* alpha-CdP2, manganese atom occupying a phosphorus lattice site (MnP) (site 2 of 2), 1 in every 16 substituted: DFT (PBEsol) substitution energy 2.6 eV
* Cu2HgGeS3Se (Cm): hybrid DFT (HSE06) formation energy -0.4 eV per atom
* plattnerite (PbO2), (1 0 0) face, 7.5 Å thick: N12 ionization energy 7.6 eV
* Mn2Co3PtNi2 (Cmmm): DFT (r2SCAN) magnetic moment 1.8 μB per atom